Calculated properties

| crystal | symmetry | case | theory | remark | result |
|---|---|---|---|---|---|
| gaseous LaBr2(NH2) | - | name: amidodibromolanthanum | ωB97X-D3(BJ) | - | La Hirshfeld charge 0.92 e; Hirshfeld net atomic charge on each bromine -0.33 e; sum of Hirshfeld atomic charges in the amido ligand -0.26 e |
| HfSiO4 | I41/amd | interstitial P | DFT-HSE06 | a lower state may be missing; a charge may not be stable; a further charge may be stable; the carriers may be the host's own; this method missed its lab check | lower limit of the stable charge states -5 e |